Calculated properties

At the PBE level, a freestanding sheet of MoReSe₄ shows a work function φ of 4.27 eV.
At the r²SCAN level, a sheet of CuO (on the lattice of SnO) shows a work function φ of 4.91 eV.
At the PBE level, a freestanding sheet of TaSnS₄ (with the lattice vectors of TaSnSe₄) shows a work function φ of 5.81 eV.
At the LDA level, a sheet of VTe2 (on the lattice of TaTe2) shows a work function φ of 4.89 eV.
At the PBEsol level, a sheet of TiOCl shows a work function φ of 5.19 eV.
According to PBEsol, a freestanding sheet of WReO₆ (with the lattice vectors of WMoO₆) (remark: doubtful) has a work function φ of 6.94 eV.
At the HSEsol level, a freestanding sheet of TiSSe (remark: doubtful: this k-mesh is coarse for a metal) shows a work function φ of 5.31 eV.
According to MS2, a freestanding sheet of TlGeTe has a work function φ of 5.31 eV.
According to WC, a freestanding sheet of LaYTe₆ (ε_biax = +1.5% in plane) has a work function φ of 5.33 eV.
At the r²SCAN level, a freestanding sheet of VPBr (ε_biax = +2% in plane) (remark: doubtful) shows a work function φ of 4.22 eV.
According to RPBE, a freestanding sheet of V₂GeO₂ (remark: doubtful) has a work function φ of 5.16 eV.
According to WC, a freestanding sheet of SnZrS₂Te₂ (ε_biax = -0.75% in plane) (remark: doubtful) has a work function φ of 4.93 eV.